Computed values

Calculations on the reaction Si-O + NH3 → Si-NH2 + H-O of one molecule with one Si-O bond in vitreous Y2Si2O7 (at one 1.64 Å bond picked as typical, with the attacked Si bonded to 4 O, and the leaving O to 2 Si and 1 Y at angles of 101° and 121° to the bond) with r2SCAN+rVV10 (remark: a learned potential made the glass; other bonds change too; the highest of 2 saddles; rough, as the saddle's unstable mode wasn't resolved; includes a lasting rearrangement of the glass) yield a ΔE_ZPE at the TS (vs. free gas + empty glass) of 0.12 eV.
Calculations on the reaction Al-O + H2 → Al-H + H-O of one molecule with one Al-O bond in vitreous Zr2Al2O7 (at one 1.81 Å bond picked for a low transition state, with the attacked Al bonded to 5 O, and the leaving O to 1 Al and 2 Zr at angles of 101° and 125° to the bond) with r2SCAN+rVV10 (remark: a learned potential made the glass; other bonds change too; the attacked bond doesn't fully break) yield a ΔE_ZPE at the TS (vs. free gas + empty glass) of 0.11 eV and a zero-point contribution to the energy of reaction (referenced to the isolated molecule and pristine glass) of 0.26 eV.
Calculations on the reaction Si-O + H2 → Si-H + H-O of one molecule with one Si-O bond in vitreous ZrSiO4 (at one 1.64 Å bond picked as typical, with the attacked Si bonded to 4 O, and the leaving O to 2 Si at an angle of 120° to the bond) with r2SCAN+rVV10 (remark: a learned potential made the glass; other bonds change too; the highest of 2 saddles) yield a ΔE_ZPE at the TS (vs. free gas + empty glass) of 0.14 eV.
With r2SCAN+rVV10, we obtain for the reaction Se-Se + H2O → Se-OH + H-Se of one molecule with one Se-Se bond in vitreous As2Se3 (at one 2.31 Å bond picked as typical, with the attacked Se bonded to 1 Se and 1 As, and the leaving Se to 1 Se and 1 As at an angle of 103° to the bond) (remark: a learned potential made the glass; other bonds change too) a ΔE_ZPE at the TS (vs. free gas + empty glass) of -0.08 eV.
With r2SCAN+rVV10, we obtain for the reaction O-H* + BCl3 → O-BCl2* + HCl (first ligand exchange) on hydroxylated m-HfO2(-111) with 2.3 terminal and 2.3 bridging OH per nm² (1.31 nm² cell) (remark: the saddle may be that of another motion) a zero-point vibrational energy (ZPVE) correction to the transition state energy with respect to the isolated reactants of -0.05 eV.
Calculations on the reaction Si-Si + HCl → Si-Cl + H-Si of one molecule with one Si-Si bond in Si40O70 model of amorphous SiOₓ with x = 1.75 (at one 2.35 Å bond picked for a low transition state, with the attacked Si bonded to 3 O and 1 Si, and the leaving Si to 3 O and 1 Si at angles of 105°, 112° and 116° to the bond) with r2SCAN+rVV10 (remark: the glass is a bond-switching model; other bonds change too) yield a ΔE_ZPE at the TS (vs. free gas + empty glass) of 0.01 eV.
Calculations on the reaction Ge-S + H2S → Ge-SH + H-S of one molecule with one Ge-S bond in vitreous GeS2 (at one 2.15 Å bond picked for a low transition state, with the attacked Ge bonded to 3 S, and the leaving S to 2 Ge at an angle of 105° to the bond) with r2SCAN+rVV10 (remark: a learned potential made the glass; the attacked bond doesn't fully break) yield a ΔE_ZPE at the TS (vs. free gas + empty glass) of -0.01 eV and a zero-point contribution to the energy of reaction (referenced to the isolated molecule and pristine glass) of 0.06 eV.
Calculations on the reaction Si-O + HBr → Si-Br + H-O of one molecule with one Si-O bond in organosilicate glass (SiCOH) with one methyl group to three Si (modelled as Si30C10O55H30) (at one 1.63 Å bond picked for a low product, with the attacked Si bonded to 3 O and 1 C, and the leaving O to 2 Si at an angle of 151° to the bond) with r2SCAN+rVV10 (remark: the glass is a bond-switching model; rough, as the saddle's unstable mode wasn't resolved) yield a ΔE_ZPE at the TS (vs. free gas + empty glass) of 0.10 eV.
Calculations on the reaction Si-Si + NH3 → Si-NH2 + H-Si of one molecule with one Si-Si bond in Si52N56H16 supercell representing Si-rich amorphous SiN:H with 13 at% H (at one 2.34 Å bond picked as typical, with the attacked Si bonded to 3 N and 1 Si, and the leaving Si to 2 N and 2 Si at angles of 98°, 118° and 121° to the bond) with r2SCAN+rVV10 (remark: the glass is a bond-switching model; other bonds change too; leaves out any barrier to the bond's final parting) yield a ΔE_ZPE at the TS (vs. free gas + empty glass) of -0.05 eV.
Calculations on the reaction Si-C + HBr → Si-Br + H-C of one molecule with one Si-C bond in amorphous silicon oxycarbide with 9% C and no H (modelled as Si42C10O64) (at one 1.88 Å bond picked for a low transition state, with the attacked Si bonded to 2 O and 2 C, and the leaving C to 4 Si at angles of 87°, 109° and 139° to the bond) with r2SCAN+rVV10 (remark: the glass is a bond-switching model; rough, as the saddle's unstable mode wasn't resolved) yield a ΔE_ZPE at the TS (vs. free gas + empty glass) of 0.07 eV.
Calculations on the reaction B-O + HBr → B-Br + H-O of one molecule with one B-O bond in BPSG (Si28B6P4O75 model, Si:B:P = 14:3:2) (at one 1.38 Å bond picked as typical, with the attacked B bonded to 3 O, and the leaving O to 1 B and 1 P at an angle of 142° to the bond) with r2SCAN+rVV10 (remark: the glass is a bond-switching model; a higher saddle may lie on the way) yield a ΔE_ZPE at the TS (vs. free gas + empty glass) of 0.05 eV.
With r2SCAN+rVV10, we obtain for the reaction Si-O + H2S → Si-SH + H-O of one molecule with one Si-O bond in organosilicate glass (SiCOH) in porous form (methyl:Si = 2:3, cell formula Si27C18O45H54) (at one 1.63 Å bond picked for a low product, with the attacked Si bonded to 3 O and 1 C, and the leaving O to 2 Si at an angle of 151° to the bond) (remark: the glass is a bond-switching model; rough, as the saddle's unstable mode wasn't resolved) a ΔE_ZPE at the TS (vs. free gas + empty glass) of 0.08 eV.
With r2SCAN+rVV10, we obtain for the reaction B-N + CH3OH → B-OCH3 + H-N of one molecule with one B-N bond in amorphous SiBCN network in which 8% of the atoms are hydrogen (simulation cell Si28B24N54C8H10) (at one 1.51 Å bond picked as typical, with the attacked B bonded to 2 N and 1 C, and the leaving N to 1 B and 2 Si at angles of 124° and 140° to the bond) (remark: the glass is a bond-switching model; this glass's gap and easiest reactions may be those of defects; the attacked bond doesn't fully break) a ΔE_ZPE at the TS (vs. free gas + empty glass) of -0.05 eV and a zero-point contribution to the energy of reaction (referenced to the isolated molecule and pristine glass) of 0.10 eV.
Calculations on the etch step COF2(g) → COF (on 1 O and 1 Ti) + F (on 1 Ti) (COF2 breaking its C-F bond) on bare anatase TiO2 (001) slab (1.28 nm² cell) with r2SCAN+rVV10 (remark: the saddle covers only a later part of the step; the surface is metastable, as it has a lower form) yield a ΔZPE‡ (separated reactants → TS) of 0.04 eV.
Calculations on the reaction Ta-O + HCl → Ta-Cl + H-O of one molecule with one Ta-O bond in amorphous Ta2O5 (at one 2.01 Å bond picked for a low transition state, with the attacked Ta bonded to 5 O, and the leaving O to 3 Ta at angles of 100° and 141° to the bond) with r2SCAN+rVV10 (remark: a learned potential made the glass; the attacked bond doesn't fully break) yield a ΔE_ZPE at the TS (vs. free gas + empty glass) of 0.02 eV and a zero-point contribution to the energy of reaction (referenced to the isolated molecule and pristine glass) of 0.15 eV.